- ZrSiO₄ (zirconium orthosilicate) (space group I4₁/amd, no. 141), Pᵢ defect: r²SCAN with HSE06 band edges (remark: a lower state may be missing) zero-phonon line for hole capture in charge state -1 3.80 eV, lattice relaxation energy for hole capture by the -1 charge state 1.17 eV, mean phonon energy ħω for hole capture at q = -1 65 meV, lower bound on the HR factor for hole capture at charge -1 17.9, classical nonradiative hole-trapping barrier (defect charge -1 before capture) 1.49 eV, full width at half maximum of the emission band at room temperature for hole capture at charge -1 0.70 eV
- MgAl2O4 spinel (space group Fd-3m), Ba on Al's site: r²SCAN with HSE06 band edges + a polaron self-interaction correction (remark: this method missed its lab check on levels) E_ZPL (electron capture, initial charge 0) 4.91 eV, dFC (electron capture, initial charge state 0) 1.03 eV, average phonon energy for electron capture in charge state 0 71 meV, lower bound to the Huang-Rhys S factor for electron capture at a centre in charge state 0 14.5, classical ΔEb for nonradiative electron capture at charge 0 3.64 eV, spectral width of the emission at room temperature (e⁻ capture, initial q = 0) 0.68 eV
- MgZnSe2 (space group P-4m2), P on Mg's site, an ordered alloy: r²SCAN+rVV10 with HSE06 band edges zero-phonon line for hole capture in charge state 0 1.76 eV, lattice relaxation energy for hole capture by the 0 charge state 0.88 eV, mean phonon energy ħω for hole capture at q = 0 12 meV, lower bound on the HR factor for hole capture at charge 0 70.2, classical nonradiative hole-trapping barrier (defect charge 0 before capture) 0.22 eV, full width at half maximum of the emission band at room temperature for hole capture at charge 0 0.51 eV
- YAG (Y3Al5O12) (space group Ia-3d), Ba on Y's site: r²SCAN with HSE06 band edges + a polaron self-interaction correction (remark: this method missed its lab check on levels) E_ZPL (electron capture, initial charge 0) 4.66 eV, dFC (electron capture, initial charge state 0) 1.00 eV, average phonon energy for electron capture in charge state 0 66 meV, lower bound to the Huang-Rhys S factor for electron capture at a centre in charge state 0 15.1, classical ΔEb for nonradiative electron capture at charge 0 3.37 eV, spectral width of the emission at room temperature (e⁻ capture, initial q = 0) 0.65 eV
- zinc-blende BP (space group F-43m), Cd on B's site: HSE06 hybrid DFT (remark: not converged with the cell's size; not checked against measurements) E_ZPL (electron capture, initial charge 0) 1.23 eV, dFC (electron capture, initial charge state 0) 0.12 eV, average phonon energy for electron capture in charge state 0 83 meV, lower bound to the Huang-Rhys S factor for electron capture at a centre in charge state 0 1.5, classical ΔEb for nonradiative electron capture at charge 0 2.52 eV, luminescence peak if a centre of charge 0 captures an electron radiatively 1.11 eV
- InAl₃As₄ (space group P4̄3m, no. 215), Tiᵢ defect, chemically ordered alloy: r²SCAN with HSE06 band edges (remark: a lower state may be missing) E_ZPL (electron capture, initial charge +2) 1.47 eV, dFC (electron capture, initial charge state +2) 0.13 eV, average phonon energy for electron capture in charge state +2 34 meV, lower bound to the Huang-Rhys S factor for electron capture at a centre in charge state +2 3.7, classical ΔEb for nonradiative electron capture at charge +2 3.53 eV, spectral width of the emission at room temperature (e⁻ capture, initial q = +2) 0.20 eV
- GaAl₇N₈ (space group Cm, no. 8), vanadium substituting for Ga, chemically ordered alloy: HSE06 hybrid DFT (remark: this method missed its lab check on levels) E_ZPL (electron capture, initial charge +1) 2.98 eV, dFC (electron capture, initial charge state +1) 0.83 eV, average phonon energy for electron capture in charge state +1 95 meV, lower bound to the Huang-Rhys S factor for electron capture at a centre in charge state +1 8.7, classical ΔEb for nonradiative electron capture at charge +1 1.39 eV, luminescence peak if a centre of charge +1 captures an electron radiatively 2.15 eV
- Ge4SeS3 (space group P-1), O on S's site, an ordered alloy, on the 2i site with 3 Ge neighbours at a mean 2.43 Å: r²SCAN+rVV10 with HSE06 band edges zero-phonon line for hole capture in charge state -2 1.37 eV